| formula | symmetry | system | method | remark | surface energy σ [J/m^2] |
|---|---|---|---|---|---|
| HfTiRh2 (102) | #123 | - | DFT-r2SCAN | - | 1.72 |
| Sr9Ca17ZnO27 (10-14) | #160 | - | DFT-r2SCAN | - | 1.21 |
| Hg2GeTe4 (001) | #82 | - | r²SCAN+rVV10 | may be polar | 0.56 |
| rhombohedral LaGaO3 | R-3c | (10-14) surface | DFT-r2SCAN | - | 1.19 |
| CaAgP (11-23) | #194 | - | DFT-r2SCAN | - | 0.91 |
| Zr3Ga2 (221) | #127 | - | DFT-r2SCAN | - | 1.93 |
| lead hafnate (010) | #38 | - | r²SCAN+rVV10 | - | 1.55 |
| Mo5GeB2 (001) | #140 | - | DFT-r2SCAN | - | 2.41 |
| ThBi2 (101) | #62 | - | DFT-r2SCAN | - | 0.77 |
| cadmium cyanamide (01-12) | #166 | - | DFT-r2SCAN | - | 0.41 |
| luberoite (Pt5Se4) | - | (10-3) face | DFT-r2SCAN | - | 0.65 |
| Y7In3N2 (001) | #139 | - | r²SCAN+rVV10 | - | 0.80 |
| CaPbTe2 (101) | #141 | - | r²SCAN+rVV10 | - | 0.51 |
| AuGa5Te8 | P-42m | (001) surface | r²SCAN+rVV10 | - | 0.25 |
| La2Pd4GaGe3 (103) | #99 | - | DFT-r2SCAN | - | 1.02 |
| TlAgCdTe3 (201) | #8 | - | r²SCAN+rVV10 | - | 0.37 |
| Y3Pt2Ga9 (011) | #71 | - | DFT-r2SCAN | - | 1.11 |
| MgNiIn (0001) | #194 | spin-unpolarized | DFT-r2SCAN | - | 0.98 |
| C14 Laves phase ZrTc2 (10-10) | - | - | DFT-r2SCAN | - | 2.56 |
| lanthanum formate (11-20) | #160 | - | r²SCAN+rVV10 | - | 0.39 |
| Mo6Fe3NiN2 (010) | #4 | - | DFT-r2SCAN | - | 2.91 |
| Ca3MgGe2O8 | P21/c | (001) surface | DFT-r2SCAN | - | 0.88 |
| Ti3TaN2 (010) | #63 | - | DFT-r2SCAN | - | 2.68 |
| orthorhombic magnesium silicon nitride (110) | - | - | r²SCAN+rVV10 | may be polar | 2.61 |